Computed values

DFT-r2SCAN gives CsFe4S4I in Cmmm a net moment of 0.00 μB/atom.
DFT-PBE predicts that LaOs2B2 in Fddd has a density of 11.59 g/cm³, a cohesive energy of 7.15 eV/atom and a states at Fermi level of 0.35 per eV per atom.
r2SCAN+U gives NaMo2O4 in P-1 a density of 4.89 g/cm³ and an energy above competing phases of 91 meV/atom.
r2SCAN+U fit to orders predicts that FrFeF4 in Pmma has a magnon bandwidth by the fit to orders of 39 meV, a Curie-Weiss temperature by the fit to orders of -389 K, a magnon speed by the fit to orders of 17.2 km/s and a mean-field Néel temperature by the fit to orders of 379 K.